We ran PBE on monoclinic ordered Pb2ZnSe0.5Te2.5 [Pm, monoclinic] (uniaxial strain ∥ [100]: +1%) and found that its longest distance from Se to its first shell of neighbours is 3.183 Å and its mean transverse strain is -0.262 %.

When rhombohedral LiNbTeO6 [R3, rhombohedral] is calculated with HSE06@PBE, the theoretical smallest direct gap is 4.156 eV.

When 3C-SiC ((111) biaxial strain, ε = -1%) is calculated with PET-OMat-S (machine-learned potential), the lowest optical phonon at the zone centre (negative if imaginary) is 787.3 cm⁻¹.

We ran PET-MAD-S 1.6 (machine-learned potential) on rhombohedral ordered GaP0.5Sb0.5 [R3m, rhombohedral] and found that its formation energy is -0.29 eV/atom.

When orthorhombic Hf3Ti2NbN6 [Amm2, orthorhombic] (uniaxial strain ∥ [100]: +3%) is calculated with PET-MAD-S 1.6 (machine-learned potential), the energy relative to the unstrained cell is 13.74 meV/atom and the uniaxial stress, positive in tension is 12.79 GPa.

When monoclinic Pb2BiTaS6 [C2/m, monoclinic] is calculated with PBE, the hole mass (harmonic mean over directions) is 0.426 m_e.

We ran PBE on rhombohedral Li8PbO6 [R-3, rhombohedral] (strained +6.75% in shear between [1-100] and [0001]) and found that its mean electron effective mass is 0.65 m_e.

We ran PBE on magnetite (Fe3O4) [Fd-3m, cubic] (ε = +2.4% along [111], all other strain components zero) (remark: not the ground state) and found that its mean distance to the nearest neighbour is 1.992 Å, its shortest distance from Fe to its first shell of neighbours is 1.950 Å and its longest distance from Fe to its first shell of neighbours is 2.094 Å.

We ran PBE on Ti3VGe4Si4 [Imm2] and found that its formation energy is -0.27 eV/atom.

We ran PBEsol on orthorhombic IrCuGe2 [Pnnm, orthorhombic] and found that its lattice constant a is 5.058 Å, its lattice constant b is 6.564 Å, its lattice constant c is 3.756 Å, its density is 10.68 g/cm³ and its mean distance to the nearest neighbour is 2.503 Å.

When monoclinic ordered HfSn0.5Ge0.5O4 [P2, monoclinic] is calculated with PBEsol, the formation energy is -2.63 eV/atom.

We ran LDA on a nanosheet of MoS2 (uniaxial ε = +0.5% along the shortest lattice translation) and found that its lowest optical phonon at the zone centre (negative if imaginary) is 289.1 cm⁻¹.

We ran PET-OMat-S (machine-learned potential) on trigonal PbIrPAs [P3m1, trigonal] ((0001) biaxial strain, ε = -1%) and found that its volume is 24.5 Å³/atom.

We ran TPSS on Pt2GeSi [Pmn21] (at 5 GPa) and found that its theoretical band gap is 0.00 eV.

We ran r²SCAN on rhombohedral ordered Sc0.5In0.5N [R-3m, rhombohedral] and found that its mean electron effective mass is 0.72 m_e.

We ran PBE on rhombohedral Mg2TiSiO6 [R3, rhombohedral] and found that its bulk modulus is 175 GPa.